Computed values

r²SCAN gives LaSiP₃(010) (P2₁/c, No. 14) (terminated by P over La, from the bulk band edges) an E_vac − E_CBM of 2.9 eV. HSE06 predicts that a (010)-oriented surface of ZnC₂O₄ (zinc oxalate) (P2₁/c, No. 14) (terminated by 2 O over C, from the bulk band edges) has an E_vac − E_CBM of 3.9 eV.